First-principles data

α-cristobalite SiO2(101) with 2.4 OSiMe3 and 2.4 OH per nm², C atom (in a molecule with no bond to the surface; bonded to 2 H, C and P) of intact adsorbed BuPO3H2, coverage 0.61 per nm²
functional: HSE06 ΔSCF on r2SCAN+rVV10 geometries
remark: its lab check passed, but had no case like this; one of several forms of this termination
core-level C 1s binding energy (from the vacuum level of the adsorbate-free surface, calibrated to one measured line): 290.02 eV

BN (#216), substitutional vanadium impurity at the B site, charge -1, spin 3/2, about C3v symmetry, nucleus: B with 4 N at 1.51 to 1.59 Å, 2.6 Å from the atom with the most spin, mean of 6 alike
functional: r2SCAN on HSE06 geometries
remark: in a test radical the isotropic part was over 25% off the all-electron value
isotropic ¹¹B hyperfine coupling a: 5.91 MHz
axial ¹¹B hyperfine coupling b (A∥ = a + 2b): 0.96 MHz

c-In2O3, W–vacancy complex (W_In–Va_In), charge +1, spin 1/2, on the In site with 6 O at a mean 2.18 Å and the In site with 6 O at a mean 2.19 Å, about C1 symmetry, nucleus: In with 6 O at 2.10 to 2.27 Å, 2.22 Å from the atom with the most spin
functional: DD-PBE0 on HSE06 geometries
remark: this charge is never the stable one; the sign means little, as η is near 1
quadrupole coupling eQVzz/h of ¹¹⁵In: 187 MHz

HBr/IrO2(110) adsorption system with a bare substrate, coverage 0.83 per nm², reacted: split into Br (on Ir) and H (on O), 1 Br-H bond opened
functional: r2SCAN+rVV10
remark: the thin slab distorts
net Bader charge on the adsorbate's original atoms: 0.24 e
work function change on adsorption: 0.06 eV

zircon-type HfSiO4, substitutional Sb impurity at the Hf site (Sb_Hf), charge 0, spin 1/2, about D2d symmetry, nucleus: O with 1 Si at 1.63 Å, 1 Sb at 2.15 Å and 1 Hf at 2.23 Å, 2.15 Å from the atom with the most spin, mean of 4 alike
functional: HSE06
remark: this charge is never the stable one
principal ¹⁷O hyperfine value (smallest in size): -74.1 MHz
principal ¹⁷O hyperfine value (middle in size): -74.4 MHz
principal ¹⁷O hyperfine value (largest in size): -116 MHz
core-polarization part of the isotropic ¹⁷O hyperfine coupling: 10.3 MHz

amorphous Ga-Zn oxide (Ga:Zn = 1:5), Zn atom (bonded to 5 O; 2.63 Å from the defect) at interstitial H (charge -1; as a hydroxyl; nearest metals Zn at 2.4 Å, Zn at 2.5 Å, Zn at 2.6 Å, Zn at 2.6 Å and Zn at 2.8 Å)
functional: r²SCAN
remark: not checked against measurements; a learned potential made the glass; it may ionize in a larger cell; metals trap two of the electrons, and in HSE06 such forms are almost never as stable as charge +1; includes a lasting rearrangement of the glass; without the cell's charged background, about 0.2 eV higher per unit of positive charge; with the core hole its sign may differ
initial-state Zn 1s binding-energy shift (relative to its element's mean in the defect-free film): -0.25 eV
initial-state Zn 1s binding-energy shift (relative to the same atom without the defect): 0.11 eV

Ge(111), with one H on each top Ge atom, etch step (*Ge)SiCl3 + HF(g) → *GeH + SiCl3F(g) (HF breaking the last Si-Ge back bond), 1.25 nm² cell
functional: HSE06-D3(BJ)//r2SCAN+rVV10 with a ωB97M-V cluster correction
remark: r2SCAN+rVV10 missed its lab check on barriers
activation barrier (from the adsorbed state): 2.02 eV
transition-state energy (relative to the separated reactants): 1.84 eV
reverse barrier (from the adsorbed products): 2.86 eV

surface-hydroxylated m-HfO2(001) (7.6 OH_br/nm²), surface O atom (bonded to 2 Hf, and to Hf of the adsorbate; 0.6 Å below the adsorbate-free surface's top heavy atom; one of 2 alike) beside the adsorbed product of the step O-Hf(C5H5)(NMe2)2* + H2O → O-Hf(C5H5)(NMe2)(OH)* + HNMe2 (earlier: HfCp(NMe2)3 binds at O-H and loses NMe2 as HNMe2), adsorbed at a surface density of 0.95 × 10¹⁴ per cm²
functional: HSE06 ΔSCF on r2SCAN+rVV10 geometries
remark: its lab check passed, but had no case like this; the product may have lower forms
core-level O 1s binding energy (from the vacuum level of the adsorbate-free surface, calibrated to one measured line): 535.02 eV
core-level O 1s binding-energy shift (relative to the substrate's own line): -0.30 eV

CH3 on C2H5/Ru(0001) at a precoverage of 5.9 C2H5/nm², periodic surface cell of 1.02 square nanometres
functional: optB88-vdW//rev-vdW-DF2
remark: the same calculation in rev-vdW-DF2 missed its lab check on clean surfaces
adsorption energy (negative if bound): -1.67 eV
change in adsorption energy from the clean surface (positive if weaker): 0.66 eV

substitutional fluorine impurity (F_O) in amorphous InGaZnO4
functional: HISS
remark: a learned potential made the glass; not checked against measurements; some of the neutral vacancies are shallow in r2SCAN, and may ionise in a larger cell
standard deviation over sites of the Fermi level, counted upwards from the conduction band minimum, at which the ion takes two electrons and parts into a neutral O vacancy and a distant ion (charge +1): 0.25 eV

V_O–F pair near the orthorhombic Hf0.5Zr0.5O2(100)/amorphous SiO2 heterointerface, offset 1.8 Å from interface no. 1 toward the interior of the orthorhombic Hf0.5Zr0.5O2
functional: HSE06
remark: one site in one model
net spin moment (charge state -1): 0.00 μB
length of the F atom's shortest bond, to Hf (charge state -1): 2.095 Å
intrinsic atomic orbital (IAO) charge of the F atom (charge state -1): -0.49 e

(W_Ga + H) near the a-SiO2/a-InGaZnO4 interface (model 2), at a depth of 1.8 Å in amorphous InGaZnO4 from interface 1
functional: HSE06
remark: one site in one model; the passivant doesn't stay bonded at the defect
net spin moment (charge state +3): 1 μB
largest Hirshfeld spin of one atom, on In (charge state +3): 0.42 μB

RhF6* + H* → RhF5* + HF* on Rh(111) predosed to 9.9 H per nm², periodic surface cell of 1.01 square nanometres
functional: optB88-vdW//rev-vdW-DF2
remark: the same calculation in rev-vdW-DF2 missed its lab check on clean surfaces' barriers; the barrier may be too low, as DFT didn't follow the whole path; DFT didn't follow the whole path
activation barrier from the separately adsorbed reactants: 0.84 eV

the aqueous oxidation of the Ge-Si bond of Ge(SiH3)2(OH)-SiH3 (a cluster model of SiGe) by H2O2 with F⁻, 3 further explicit waters, etchant at 1 mol/L, its parts already together, multistep oxidation
functional: PBE0-D3(BJ)/SMD//B3LYP-D4
remark: this method missed its lab check; the change with temperature is unreliable; ωB97M-V's barriers for Ge and SiGe are far above those from measured etch rates
log10 of the Eyring rate per bond in s⁻¹ (80 °C, 1 mol/L of preassociated etchant): 1.7

N-for-C substitution in the near-interface region of SiO2 on polar-oriented 4H-SiC, 4H-SiC(0001)/SiO2, Si face, interface 1, 3.9 Å inside the SiC, site coordination 4 Si
functional: HSE06
remark: one site in one model; a charge may be bound only by the small cell; this method missed its lab check
effective correlation energy U (charge 0): -0.20 eV

fluorinated (001) surface of monoclinic ZrO2 with a bridging F coverage of 7.5 nm⁻², surface O atom (bonded to 2 Zr, and to Si of the adsorbate; level with the adsorbate-free surface's top heavy atom) beside reacted SiMe3Cl (split into C3H9Si (on O) and Cl (on Zr)), adsorbed at a surface density of 0.93 × 10¹⁴ per cm²
functional: r2SCAN+rVV10
remark: other products may be lower
shortest bond length O-Zr: 2.13 Å
longest bond length O-Zr: 2.15 Å
bond length O-Si (to the adsorbate): 1.72 Å